Calculated properties

## reaction W((CH3)3CN)2(N(CH3)2)2(g) → W(s) + 3/2 CH3C(CH2)CH3(g) + 2 CH3NCH2(g) + 2 HCN(g) + 3 H2(g)
rev-vdW-DF2 results
remark: this method missed its lab check, putting depositions too far uphill
electronic reaction energy: 7.47 eV
reaction free energy with each gas at 1 bar (200 °C): 1.12 eV
reaction free energy with each gas at 1 bar (300 °C): 0.01 eV
reaction free energy with each gas at 1 bar (400 °C): -1.10 eV

## amorphous InGaZnO4 with a low mass density of 5.24 g cm⁻³, O vacancy (charge +1; the missing O was bonded to 2 Ga and 2 Zn; nearest metals Ga at 1.7 Å, Ga at 1.9 Å, Zn at 2.5 Å, Zn at 3.3 Å and Zn at 3.7 Å)
LAK on r2SCAN geometries results
remark: not checked against measurements; a learned potential made the glass; this form is never the stable one in HSE06
standard deviation of the whole ESR pattern from In, Ga and H hyperfine splittings: 49.3 mT
standard deviation of the whole ESR pattern from In, Ga and H hyperfine splittings (without the nucleus that adds most): 28.3 mT
participation ratio of the spin (as a share of a cell of about 170 atoms): 0.051